| Compound | System | Method | Remark | Result |
|---|---|---|---|---|
| C on Si's site near the interface of nitrided SiO2 on the polar faces of 4H-SiC | 3.9 Å into the 4H-SiC from interface 2, the C face, (000-1), of 4H-SiC against nitrided SiO2, at a site bonded to 4 C | HSE06 | one site in one model; a metastable level; this method missed its lab check | vertical -1-to--2 level measured from the valence band maximum of 4H-SiC 3.75 eV; E_relax after vertical transition (-1 → -2) 0.73 eV; vertical -2-to--1 level measured from the valence band maximum of 4H-SiC 2.02 eV; E_relax after vertical transition (-2 → -1) 1.00 eV; ΔQ between the relaxed geometries of charge states -1 and -2 1.4 amu^½ Å |
| vacancy on the C site near the Al2O3-on-4H-SiC(0001) interface | SiC side of interface 1 between Si-face 4H-SiC(0001) and Al2O3, depth 1.4 Å, site with bonds to 4 Si | HSE06 | one site in one model; a metastable level; the defect moves or rebonds away from this site; not converged with the cell's size; this method missed its lab check; includes rebonding | vertical +3-to-+2 level measured from the valence band maximum of 4H-SiC 1.66 eV; E_relax after vertical transition (+3 → +2) 1.46 eV; ΔQ between the relaxed geometries of charge states +3 and +2 4.4 amu^½ Å |